Simulation summary

## formation of W(NH$_{2}$)(OH)Cl$_{4}$ from WOCl$_{4}$ and NH$_{3}$ via gas-phase addition
PW6B95-D3(BJ)//ωB97X-D3(BJ) results
remark: not checked against measurements
298 K reaction enthalpy: 30.4 kJ/mol

## gas-phase protolysis CoCp2 + HI → CoCpI + CpH
PW6B95-D3(BJ)//ωB97X-D3(BJ) results
remark: the same calculation in ωB97M-V missed its lab check on transition metals' reaction enthalpies
298 K reaction enthalpy: -14.6 kJ/mol

## gas-phase reaction PH2(nPr) → PH3 + propene
CCSD(T)//PBE0-D3(BJ) results
remark: not checked against measurements
ΔH_298K for the reaction: 86.9 kJ/mol

## gas-phase reaction CH2C(NH2)NH2 → CH2CNH + NH3
RPBE//PBE0-D3(BJ) results
remark: not checked against measurements
ΔH_298K of reaction: 61.6 kJ/mol